Calculated properties

LDA predicts that the point defect V(Te)[0] (site 4 of 7) in HfSeTe7Zr3 (Pm, No. 6) (24-atom host supercell) has a density of electronic states g(E) within roughly 0.4 eV on either side of the Fermi level of 0.464 states/eV per atom. PET-OMat-S (machine-learned potential) predicts that the point defect V(Ti)[0] (next to 1 N and 2 O) in N4OTi8 (P-4m2, No. 115) (relative to the pure elements, supercell of 26 atoms) has an energy of formation of 2.41 eV. PBEsol gives Fe3Ni4Pt4 (Immm, No. 71) a computed Eg of 0.00 eV. r²SCAN+rVV10 predicts that the (110) face of Ag2Al (P4/nmm, No. 129) (8.1 Å thick layer) has a γ_surf of 1.25 J m-2. BEEF-vdW predicts that a (001) slab of In2PdSc (around 11 Å in thickness, indices relative to the ordered structure's axes) has a computed Eg of 0.00 eV. r2SCAN gives the point defect V(Ge)[0] (5-fold site) in Ge4La3Pt4 (Immm, No. 71) (33-atom host supercell) an avg. 1NN radial relaxation around the defect (+ outward, − inward) of -0.096 angstrom and a maximum displacement of a host atom from its unrelaxed position of 0.334 angstrom. HSE06 gives the (101) face of BMo4Si (P4/mcc, No. 124) (7.4 Å thick layer) an electron work function of 4.28 eV. r2SCAN gives Bi substituting for Se (site 2 of 2) in Cd2Zn2SSe3 (Amm2) (1 in 12) a computed largest Eg near the Fermi energy of 0.224 eV and a computed gap between the highest occupied and lowest unoccupied levels of 0.224 eV. HSE06 gives the (100) face of AuPdSn2Sr (P4/nmm, No. 129) (9.3 Å thick layer) a density of electronic states g(E) within roughly 0.2 eV on either side of the Fermi level of 0.450 states/eV per atom. PBEsol+DMFT predicts that La2Mo2O7 (I41/amd) has a maximum dynamically screened moment of a d shell in the paramagnetic state of 1.729 μB and a highest instantaneous on-site magnetic moment of the d electrons of 2.174 μB. r²SCAN+D3(BJ) gives the point defect Cu(i)[0] in GaIn3Se2Te2 (Pm, No. 6) (32-atom host supercell) a maximum displacement of a host atom from its unrelaxed position of 0.150 angstrom. r²SCAN+SOC gives the (100) face of CaGePtSi2 (I4mm, No. 107) (8.5 Å thick layer) an electron work function of 4.28 eV. TM predicts that CdMg2Te5Zn2 (I-4m2, No. 119) has a computed Eg of 1.59 eV. WC gives a (110) film of Fe4PtNi (about 8 Å thick (on the ordered crystal's own axes)) a density of electronic states g(E) within roughly 0.2 eV on either side of the Fermi level of 1.086 states/eV per atom, an electron spin polarization in an energy window around EF of -68.70 % and a largest local magnetic moment (spin contribution) of 2.862 μB. HISS gives MoS5Te3W3 (P3m1, No. 156) a computed gap between the highest occupied and lowest unoccupied levels of 0.039 eV. HSE06 gives a 2D sheet of MnO6Pd2 (P-31m, No. 162) (2-layer stack) an EA of 6.18 eV. PBEsol gives the (001) face of Nb5Ta6 (C2/m, No. 12) (6.2 Å thick layer) an electron work function of 3.83 eV. PBEsol predicts that Ti3Co (C2/m) has an average volume per atom of 14.3 Å^3/atom. PET-OMat-S+D3(BJ) (machine-learned potential) gives Al2As4BIn2P (Cm, No. 8) an average volume per atom of 22.0 Å^3/atom. BEEF-vdW gives the point defect In(Ga) in AlGa2Ir3 (P4/mmm, No. 123) (site fraction 1/8) a substitution energy of 1.04 eV. WC gives the point defect Se(Te)[0] (site 2 of 3) in Hg6SeTe5 (P2, No. 3) (24-atom host supercell) a computed largest Eg near the Fermi energy of 0.931 eV and a computed gap between the highest occupied and lowest unoccupied levels of 0.931 eV. HSE06 gives the (101) surface of FePt5Zn4 (P4/mmm) (11.1 Å film) a density of electronic states g(E) within roughly 0.2 eV on either side of the Fermi level of 0.259 states/eV per atom, an electron spin polarization in an energy window around EF of -13.75 % and a largest local magnetic moment (spin contribution) of 3.590 μB. HSE06 gives the (100) face of LiO4PZn (I-4, No. 82) (9.5 Å thick layer) a computed direct gap Eg,dir of 5.838 eV. WC predicts that the (11-20) face of CNbTi (R3m, No. 160) (7.7 Å thick layer) has a computed Eg of 0.00 eV. LAK gives Al2As3Sc3Se3 (Pmm2, No. 25) an effective mass of electrons of 0.82 m_e. GFN1-xTB (tight binding) gives NbS8TaW2 (P-6m2, No. 187) a density of electronic states g(E) within roughly 0.4 eV on either side of the Fermi level of 0.484 states/eV per atom. LDA gives the point defect P(In)[0] (next to 2 P and 2 Sb) in AlIn5P4Sb2 (Pmm2, No. 25) (24-atom host supercell) a total magnetic moment per cell of 0.003 μB and a largest local magnetic moment (spin contribution) of 0.001 μB. HSE06 predicts that the point defect V(Ni)[0] in Ni2PtZn3Zr3 (P31m, No. 157) (27-atom host supercell) has a density of electronic states g(E) within roughly 0.4 eV on either side of the Fermi level of 0.538 states/eV per atom. HSE06 gives Br6CaCsIn (P312, No. 149) an average volume per atom of 41.8 Å^3/atom. AM05 predicts that B19 TiPd (Pmma) has a density of electronic states g(E) within roughly 0.4 eV on either side of the Fermi level of 1.177 states/eV per atom. r²SCAN+rVV10 predicts that the point defect Fe(Ga) (next to 1 In, 1 S and 2 Se) in a sheet of Ga3InSSe3 (site fraction 1/12) has a total magnetic moment per cell of 3 μB and a largest local magnetic moment (spin contribution) of 3.039 μB. PBEsol gives a (001) slab of Ca3In2Mg2 (roughly 10 angstroms thick, using the ordered phase's crystallographic axes, outermost calcium atoms replaced by strontium) a density of electronic states g(E) within roughly 0.2 eV on either side of the Fermi level of 0.669 states/eV per atom.